| formula | space group | case | method | result |
|---|---|---|---|---|
| AgRh2Zn3 | No. 123 | - | GGA-PBEsol | E_form -0.3 eV/atom |
| Nb2WCrC2 | P4mm | neutral C interstitial, 24-atom cell | HSE | electronic DOS in a window of about ±0.4 eV centered on the Fermi energy 0.387 states/eV per atom |
| GaIrRhZn (1 1 0) surface | No. 216 | 6.3 Å film | HSE12 | calculated band-gap energy 0.0 eV |
| AgCuGe2Sr | No. 119 | - | HSE | C33 123.4 GPa; C44 42.37 GPa; ν_VRH 0.263 |